Simulation summary

* MnFr<sub>2</sub>I<sub>6</sub> (Fm-3m, cubic): HISS calculated energy band gap 0.3 eV
* In<sub>2</sub>MgSeS<sub>3</sub> (P1, triclinic), uniaxially strained by +1.2% along [100]: DFT-r2SCAN calculated energy band gap 2.2 eV